{"compound": "the aqueous reaction B(NH2)2(NHB(OH)(NH2)) + H2O → B(NH2)3 + B(OH)2(NH2)", "system": "undissociated molecules at 1 mol/L in pure water, no explicit solvent", "method": "r2SCAN-D4/SMD//B3LYP-D4", "remark": "checked against only a few measurements", "Δ_rG(25 °C) [kJ/mol]": -41.3}
{"compound": "aqueous-phase reaction between Si(CH₃)₃(OSiH₃) and HF forming SiF(CH₃)₃ and SiH₃(OH)", "system": "1 M undissociated species in pure water, implicit solvent only", "method": "LC-ωPBE-D3(BJ)/SMD//B3LYP-D4", "remark": "checked against only a few measurements; the continuum hydrates HF too weakly", "Δ_rG(25 °C) [kJ/mol]": -33.3}
{"compound": "aqueous substitution reaction between H₃PO₄ and SiF₃(OS(O)₂(OH)) yielding SiF₃(OP(O)(OH)₂) and H₂SO₄", "system": "1 M undissociated species in pure water, implicit solvent only", "method": "ωB97M-V/C-PCM//B3LYP-D4", "remark": "checked against only a few measurements", "Δ_rG(25 °C) [kJ/mol]": -22.9}
{"compound": "aqueous reaction CH3C(O)OOH + H14OSi9 (SMILES O[Si]12[SiH2][SiH]3[SiH2][SiH]([SiH2][SiH]1[SiH2]3)[SiH2]2) → CH3COOH + H14O2Si9 (SMILES O[Si]12O[SiH2][SiH]3[SiH2][SiH]([SiH2][SiH]1[SiH2]3)[SiH2]2)", "system": "1 M undissociated species in pure water, implicit solvent only", "method": "ωB97M-V/SMD//B3LYP-D4", "remark": "checked against only a few measurements", "Δ_rG(25 °C) [kJ/mol]": -511.5, "E_el(products) − E_el(reactants) [kJ/mol]": -519.5}
{"compound": "aqueous-phase reaction between HF and Si(OH)₃(CH₂CH₂SiH₃) forming SiH₃(CH₂CH₃) and SiF(OH)₃", "system": "1 M undissociated species in pure water, implicit solvent only", "method": "ωB97M-V/SMD//B3LYP-D4", "remark": "checked against only a few measurements; the continuum hydrates HF too weakly", "Δ_rG(25 °C) [kJ/mol]": -142.5, "E_el(products) − E_el(reactants) [kJ/mol]": -135.1}
{"compound": "aqueous-phase reaction between SiH₂(NH₂)(NHSiH₃) and H₃PO₄ forming P(O)(OH)₂(OSiH₂NH₂) and SiH₃(NH₂)", "system": "1 M undissociated species in pure water, implicit solvent only", "method": "r2SCAN-D4/SMD//B3LYP-D4", "remark": "checked against only a few measurements", "Δ_rG(25 °C) [kJ/mol]": -46.4}
{"compound": "reaction H₂O₂ + Sb(OH)₂(OSb(OH)₂) → Sb(OH)₂(OOH) + Sb(OH)₃ in aqueous solution", "system": "1 M undissociated species in pure water, implicit solvent only", "method": "PBE0-D3(BJ)/SMD//B3LYP-D4", "remark": "checked against only a few measurements", "Δ_rG(25 °C) [kJ/mol]": 6.7}
{"compound": "reaction HCl + Sn(OH)₃(OIn(OH)₂(H₂O)) → InCl(OH)₂(H₂O) + Sn(OH)₄ in aqueous solution", "system": "1 M undissociated species in pure water, implicit solvent only", "method": "ωB97M-V/C-PCM//B3LYP-D4", "remark": "checked against only a few measurements", "Δ_rG(25 °C) [kJ/mol]": -85.2}
{"compound": "aqueous-phase reaction between NH₂OH and Si(OH)(NH₂)₂(NHSiH₃) forming Si(OH)(NH₂)₂(ONH₂) and SiH₃(NH₂)", "system": "1 M undissociated species in pure water, implicit solvent only", "method": "PBE0-D3(BJ)/SMD//B3LYP-D4", "remark": "checked against only a few measurements", "Δ_rG(25 °C) [kJ/mol]": -22.4}
{"compound": "the aqueous reaction Si(NH2)3(N(CH3)2) + H3PO4 → CH3(NHCH3) + Si(NH2)3(OP(O)(OH)2)", "system": "undissociated molecules at 1 mol/L in pure water, no explicit solvent", "method": "ωB97M-V/C-PCM//B3LYP-D4", "remark": "checked against only a few measurements", "Δ_rG(25 °C) [kJ/mol]": -82.5}
{"compound": "aqueous reaction HF + H8O12Si4 (SMILES O[Si]1(O)O[Si](O)(O)O[Si](O)(O)O[Si](O)(O)O1) → Si(OH)3(OSi(OH)2(OSi(OH)2(OSiF(OH)2)))", "system": "1 M undissociated species in pure water, implicit solvent only", "method": "ωB97M-V/C-PCM//B3LYP-D4", "remark": "checked against only a few measurements", "Δ_rG(25 °C) [kJ/mol]": -13.0}
{"compound": "aqueous reaction Si(OH)2(OSiH3)(CH=CH2) + H2O → Si(OH)3(CH=CH2) + SiH3(OH)", "system": "1 M undissociated species in pure water, implicit solvent only", "method": "ωB97M-V/SMD//B3LYP-D4", "remark": "checked against only a few measurements", "Δ_rG(25 °C) [kJ/mol]": 5.2, "E_el(products) − E_el(reactants) [kJ/mol]": 19.0}
{"compound": "aqueous-phase reaction between HF and Ge(SiH₃)₃(OSiH₃) forming GeF(SiH₃)₂(OSiH₃) and SiH₄", "system": "1 M undissociated species in pure water, implicit solvent only", "method": "r2SCAN-D4/SMD//B3LYP-D4", "remark": "checked against only a few measurements; the continuum hydrates HF too weakly", "Δ_rG(25 °C) [kJ/mol]": -52.0}
{"compound": "aqueous-phase reaction between NH₂OH and GeH₂(SiH₃)₂ forming GeH₂(ONH₂)(SiH₃) and SiH₄", "system": "1 M undissociated species in pure water, implicit solvent only", "method": "DLPNO-CCSD(T)/CBS//B3LYP-D4 plus ωB97M-V/SMD solvation", "remark": "checked against only a few measurements", "Δ_rG(25 °C) [kJ/mol]": 9.0}
{"compound": "the aqueous reaction H11N5Si3 (SMILES N[Si]1(N)N[SiH2]N[SiH2]N1) + H3PO4 → Si(NH2)2(OP(O)(OH)2)(NHSiH2NHSiH2NH2)", "system": "undissociated molecules at 1 mol/L in pure water, no explicit solvent", "method": "ωB97M-V/SMD//B3LYP-D4", "remark": "checked against only a few measurements", "Δ_rG(25 °C) [kJ/mol]": -63.6, "E_el(products) − E_el(reactants) [kJ/mol]": -130.5}
{"compound": "the aqueous reaction H2O2 + SiBr(SiH3)3 → HBr + Si(OOH)(SiH3)3", "system": "undissociated molecules at 1 mol/L in pure water, no explicit solvent", "method": "DLPNO-CCSD(T)/CBS//B3LYP-D4 plus ωB97M-V/SMD solvation", "remark": "checked against only a few measurements", "Δ_rG(25 °C) [kJ/mol]": 41.4}
{"compound": "aqueous-phase reaction between SiF₂(SiH₃)₂ and HOCl forming HCl and SiF₂(SiH₃)(OSiH₃)", "system": "1 M undissociated species in pure water, implicit solvent only", "method": "ωB97M-V/C-PCM//B3LYP-D4", "remark": "checked against only a few measurements", "Δ_rG(25 °C) [kJ/mol]": -470.3}
{"compound": "the aqueous reaction H2O + Si(OH)2(NHSiH3)2 → SiH3(NH2) + Si(OH)3(NHSiH3)", "system": "undissociated molecules at 1 mol/L in pure water, no explicit solvent", "method": "ωB97M-V/C-PCM//B3LYP-D4", "remark": "checked against only a few measurements", "Δ_rG(25 °C) [kJ/mol]": -40.0}
{"compound": "reaction HBr + Zr(OH)₃(OZr(OH)₃) → ZrBr(OH)₃ + Zr(OH)₄ in aqueous solution", "system": "1 M undissociated species in pure water, implicit solvent only", "method": "LC-ωPBE-D3(BJ)/SMD//B3LYP-D4", "remark": "checked against only a few measurements", "Δ_rG(25 °C) [kJ/mol]": -35.9}
{"compound": "aqueous-phase reaction between CH₃C(O)OOH and SiH₂(OH)(PH₂) forming CH₃COOH and SiH₂(OH)(OPH₂)", "system": "1 M undissociated species in pure water, implicit solvent only", "method": "ωB97M-V/C-PCM//B3LYP-D4", "remark": "checked against only a few measurements", "Δ_rG(25 °C) [kJ/mol]": -403.8}
{"compound": "aqueous-phase reaction between HF and SiCl(OSiH₃)₃ forming SiFCl(OSiH₃)₂ and SiH₃(OH)", "system": "1 M undissociated species in pure water, implicit solvent only", "method": "ωB97M-V/SMD//B3LYP-D4", "remark": "checked against only a few measurements; the continuum hydrates HF too weakly", "Δ_rG(25 °C) [kJ/mol]": -19.7, "E_el(products) − E_el(reactants) [kJ/mol]": -16.1}
{"compound": "aqueous-phase reaction between H₂O₂ and SiH(SiH₃)₃ forming H₂O and Si(OH)(SiH₃)₃", "system": "1 M undissociated species in pure water, implicit solvent only", "method": "ωB97M-V/SMD//B3LYP-D4", "remark": "checked against only a few measurements", "Δ_rG(25 °C) [kJ/mol]": -391.8, "E_el(products) − E_el(reactants) [kJ/mol]": -408.0}
{"compound": "reaction NH₂OH + Ge(OH)₃(OGe(OH)₃) → Ge(OH)₃(ONH₂) + Ge(OH)₄ in aqueous solution", "system": "1 M undissociated species in pure water, implicit solvent only", "method": "PBE0-D3(BJ)/SMD//B3LYP-D4", "remark": "checked against only a few measurements", "Δ_rG(25 °C) [kJ/mol]": 8.3}
{"compound": "the aqueous reaction HCl + S(GeH3)(GeH2OH) → GeH2Cl(OH) + SH(GeH3)", "system": "undissociated molecules at 1 mol/L in pure water, no explicit solvent", "method": "PBE0-D3(BJ)/SMD//B3LYP-D4", "remark": "checked against only a few measurements", "Δ_rG(25 °C) [kJ/mol]": -28.9}
{"compound": "aqueous-phase reaction between H₂O and Si(OH)(GeH₃)₃ forming Si(OH)₂(GeH₃)₂ and GeH₄", "system": "1 M undissociated species in pure water, implicit solvent only", "method": "ωB97M-V/C-PCM//B3LYP-D4", "remark": "checked against only a few measurements", "Δ_rG(25 °C) [kJ/mol]": -90.4}
{"compound": "the aqueous reaction H2O + Ge(OH)3(OGeH3) → GeH3(OH) + Ge(OH)4", "system": "undissociated molecules at 1 mol/L in pure water, no explicit solvent", "method": "ωB97M-V/SMD//B3LYP-D4", "remark": "checked against only a few measurements", "Δ_rG(25 °C) [kJ/mol]": -1.4, "E_el(products) − E_el(reactants) [kJ/mol]": 11.5}
{"compound": "aqueous reaction H2O + H14Si9 (SMILES [SiH2]1[SiH]2[SiH2][SiH]3[SiH2][SiH]1[SiH2][SiH]3[SiH2]2) → H16OSi9 (SMILES O[SiH]1[SiH2][SiH]2[SiH2][SiH2][SiH2][SiH]([SiH2]1)[SiH2]2)", "system": "1 M undissociated species in pure water, implicit solvent only", "method": "DLPNO-CCSD(T)/CBS//B3LYP-D4 plus ωB97M-V/SMD solvation", "remark": "checked against only a few measurements", "Δ_rG(25 °C) [kJ/mol]": -32.7}
{"compound": "the aqueous reaction Si(CH3)3(OSiH3) + H3PO4 → Si(CH3)3(OP(O)(OH)2) + SiH3(OH)", "system": "undissociated molecules at 1 mol/L in pure water, no explicit solvent", "method": "LC-ωPBE-D3(BJ)/SMD//B3LYP-D4", "remark": "checked against only a few measurements", "Δ_rG(25 °C) [kJ/mol]": -3.4}
{"compound": "the aqueous reaction CH3C(O)OOH + SiHF(OH)2 → CH3COOH + SiF(OH)3", "system": "undissociated molecules at 1 mol/L in pure water, no explicit solvent", "method": "ωB97M-V/SMD//B3LYP-D4", "remark": "checked against only a few measurements", "Δ_rG(25 °C) [kJ/mol]": -447.6, "E_el(products) − E_el(reactants) [kJ/mol]": -455.6}
{"compound": "H₂O₂ + Y(OH)₂(OY(OH)₂(H₂O))(H₂O) → Y(OH)₂(OOH)(H₂O) + Y(OH)₃(H₂O) in aqueous solution", "system": "1 M undissociated species in pure water, implicit solvent only", "method": "DLPNO-CCSD(T)/CBS//B3LYP-D4 plus ωB97M-V/SMD solvation", "remark": "checked against only a few measurements", "Δ_rG(25 °C) [kJ/mol]": 22.8}
{"compound": "reaction H₂O₂ + Hf(OH)₃(OHfF(OH)₂) → HfF(OH)₂(OOH) + Hf(OH)₄ in aqueous solution", "system": "1 M undissociated species in pure water, implicit solvent only", "method": "DLPNO-CCSD(T)/CBS//B3LYP-D4 plus ωB97M-V/SMD solvation", "remark": "checked against only a few measurements", "Δ_rG(25 °C) [kJ/mol]": 5.6}
{"compound": "reaction Si(NH₂)(OSiH₃)₃ + H₃PO₄ → Si(NH₂)(OSiH₃)₂(OP(O)(OH)₂) + SiH₃(OH) in aqueous solution", "system": "1 M undissociated species in pure water, implicit solvent only", "method": "ωB97M-V/SMD//B3LYP-D4", "remark": "checked against only a few measurements", "Δ_rG(25 °C) [kJ/mol]": -0.4, "E_el(products) − E_el(reactants) [kJ/mol]": -15.1}